GaGe4As (P3m1, trigonal) by r²SCAN → incompressibility 71 GPa
Cr3O4 (I41/amd) by r2SCAN+U → incompressibility 171 GPa
Tc4C (R-3m, rhombohedral) by r²SCAN → incompressibility 330 GPa
La2Y2O5 (R-3m, rhombohedral) by r²SCAN → incompressibility 142 GPa
Cu2AuTaTe4 (P-42m, tetragonal) by r2SCAN+rVV10 → incompressibility 37 GPa
YTiGe (I4/mmm, tetragonal) by LDA → incompressibility 96 GPa
TaNiGa (P63/mmc, hexagonal) by r²SCAN → incompressibility 200 GPa
Si3P4 (P21/m, monoclinic) by r²SCAN → incompressibility 20 GPa